[DFT (PBEsol)] Hf₅ZrO₃ (P31m, no. 157): density of states within about 0.2 eV of the Fermi level = 0.263 states/eV per atom, shear modulus (Hill average) = 106.7 GPa, Young's modulus (Hill average) = 268.7 GPa, elastic constant C11 = 333.3 GPa, elastic constant C12 = 103.1 GPa, elastic constant C13 = 122.0 GPa
[revTPSS] WP₂ (C2/m, no. 12): density of states within about 0.2 eV of the Fermi level = 0.290 states/eV per atom
[BEEF-vdW] YZr₅Al₄ (P4/mmm, no. 123) (remark: doubtful: the average over energy may be far from the value at the Fermi level itself, and can even change the other way): density of states within about 0.2 eV of the Fermi level = 0.967 states/eV per atom
[LDA (VWN)] La2SbTe (R3m): density of states within about 0.2 eV of the Fermi level = 0.757 states/eV per atom, mean Fermi velocity = 2.840 10⁵ m/s
[vdW-DF-cx] TaTiC (Pmmn, no. 59), constrained to the ZrTiC lattice: density of states within about 0.2 eV of the Fermi level = 0.626 states/eV per atom
[optB88-vdW] Ti₄AsN₂S (P6̄m2, no. 187): density of states within about 0.2 eV of the Fermi level = 0.365 states/eV per atom
[HSEsol] MoRhAl (I4mm, no. 107): density of states within about 0.2 eV of the Fermi level = 0.434 states/eV per atom, mean Fermi velocity = 3.536 10⁵ m/s
[r2SCAN+SOC] Pd₈Te (I4/mmm, no. 139), uniaxial [001] strain of +2%: density of states within about 0.2 eV of the Fermi level = 0.949 states/eV per atom
[DFT (PBEsol)] Hf₂Nb₂CN (Cmmm, no. 65), constrained to the Hf₂Zr₂CN lattice: density of states within about 0.2 eV of the Fermi level = 0.530 states/eV per atom, Drude plasma energy (mean over directions) = 3.790 eV, resistivity times mean free path, ρλ (mean over directions) = 14.62 10⁻¹⁶ Ω m²
[DFT (PBEsol)] Sc₃Au₂Sn₃ (P6̄2m, no. 189), constrained to the Sc₃Ir₂Sn₃ lattice: density of states within about 0.2 eV of the Fermi level = 0.519 states/eV per atom
[SOGGA11] Fe5In (P-3m1): density of states within about 0.2 eV of the Fermi level = 0.768 states/eV per atom, spin polarisation near the Fermi level = -23.46 %, largest spin moment on one atom = 2.517 μB
[vdW-DF3-opt1] NaIr₂ (Fd3̄m, no. 227), constrained to the NaPt₂ lattice: density of states within about 0.2 eV of the Fermi level = 1.897 states/eV per atom